scalar-relativistic ωB97M-V predicts that an isolated pair of neutral He and I atoms (lowest electronic state found, relative to the separate atoms) (remark: not checked against measurements) has an interaction energy at a separation of 2.4 Å of 0.217 eV, an interaction energy at a separation of 2.6 Å of 0.097 eV, an interaction energy at a separation of 2.8 Å of 0.039 eV and an interaction energy at a separation of 3 Å of 0.013 eV.
DFT-LDA gives cubic (zinc blende) Al0.67Sc0.33N with 6.25 cation% substitutional Be and compensating N vacancies (2.08% of N sites) (cell and ions relaxed to zero stress, single Al29Sc16Be3N47 SQS cell) (remark: the same calculation in HSE06 missed its lab check) a computed bandgap energy (counting any defect levels) of 1.45 eV.
r2SCAN+rVV10 predicts that the reaction O-H* + SiMe3Cl + MeNH2 → O-SiMe3* + MeNH2·HCl (first ligand exchange) on α-cristobalite SiO2(101) with 4.9 Q3 silanols (single Si-OH) per nm² (1.63 nm² simulation cell) (remark: this method missed its lab check on barriers) has a surface reaction barrier from the adsorbed reactant, E_act of 0.77 eV, a relative energy of the transition state (zero = separated reactants) of -0.67 eV, a barrier for the back reaction of the adsorbed products of 1.62 eV and an overall activation energy, largest rise from any state to a later one, with desorption included of 1.45 eV.
RPBE ΔSCF on r2SCAN+rVV10 geometries predicts that a surface Al atom (bonded to 6 Ru and 4 Al, and to Cl of the adsorbate; level with the adsorbate-free surface's top heavy atom) beside adsorbed atomic Cl on bare, unpassivated (110) RuAl (coverage = 1.00/nm2) (remark: its lab check passed, but had no case like this) has an Al 2p3/2 core-level shift with respect to the substrate line of 0.64 eV.
ωB97M-V//r2SCAN+rVV10 gives the reaction N-BCl2* + NH3 → N-BCl(NH2)* + HCl (co-reactant's ligand exchange; following N-H* + BCl3 → N-BCl2* + HCl; the grafted B is bonded to one NH of the surface) on β-Si3N4(0001) substrate with reactive-site densities of 6.0 NH2/nm² and 6.0 NH/nm² (1.50 nm² simulation cell) (remark: r2SCAN+rVV10 missed its lab check on barriers) a surface reaction barrier from the adsorbed reactant, E_act of 0.40 eV, a relative energy of the transition state (zero = separated reactants) of -0.50 eV, a barrier for the back reaction of the adsorbed products of 0.66 eV and an overall activation energy, largest rise from any state to a later one, with desorption included of 1.06 eV.
r²SCAN predicts that Ga2O3 in C2/m (monoclinic β-gallia structure with a > c > b and β = 104°, tensile loading in the [001] direction, all other stresses zero) has a smallest gallium–oxygen separation at maximum stress between atoms that were neighbours at zero strain of 1.85 angstrom and a max. Ga-O interatomic distance at max. stress (zero-strain neighbor list) of 2.09 angstrom.
ωB97M-V/SMD//B3LYP-D4 with no outer waters gives [In(NO3)(H2O)5]²⁺ in aqueous solution (octahedral, singlet, ligand bound by 1 O; ligand, in any protonation state: nitrate) an In–ligand Wiberg bond order (O donor) of 0.37, a lowest In–OH2 Wiberg bond index of 0.32 and an In–H₂O Wiberg bond order (highest value) of 0.33.
r2SCAN + Kubo-Greenwood on PBEsol geometries gives randomly placed O atoms on C sites in WC in P-6m2 (2.9 per 100 lattice sites, or 6% of the C sites, atoms at rest, averaged over directions) (remark: not checked against measurements; over 15% unsure, as the sampled cells differ; the extrapolation to zero broadening is over 20% unsure; the cells have too few levels near the Fermi level for a sure extrapolation) an electrical resistivity in the T → 0 limit of 11.1 uOhm cm and a concentration-normalised residual resistivity of the defects of 3.8 μΩ cm per % of sites.
rev-vdW-DF2 predicts that the elementary step CHCHCHC* → CHCHC* + CH* on CoSi(100) with mixed Co/Si termination (remark: not checked against measurements) has a ΔE_rxn (species adsorbed separately) of 0.61 eV.
PBE0-D3(BJ)//ωB97X-D3(BJ) predicts that gaseous (SiF3)2O (name: hexafluorodisiloxane) (remark: this method's mean absolute error is over its lab check's limit; the ion is at best metastable) has an adiabatic EA of 0.08 eV.
B3LYP-D4/C-PCM gives the aqueous cleavage of the Ti-N bond of Ti(OH)3-NHTi(OH)3 (a cluster model of the oxidised surface of a nitride of Ti) by water (helped by NH3) (with 3 extra water molecules treated explicitly, 1 mol L⁻¹ etchant, via hydrolysis) (remark: this method missed its lab check; the metal has fewer neighbors than in many solids, so may react far more easily than its film; the metal may hold too few waters; ωB97M-V's barriers on metals are below measured ones; forms with a further bridge, which can be much lower, were left out) a Gibbs free energy rise ΔG (25 °C, between the two barrier-defining points of ωB97M-V) of 33.7 kJ/mol.
r2SCAN-D4//ωB97X-D3(BJ) predicts that the gas-phase dissociative electron attachment e⁻ + AlMe(OSiH3) → Al(OSiH3) + CH3⁻ (remark: not checked against measurements) has an Eth (thermochemical, 0 K) of 1.64 eV.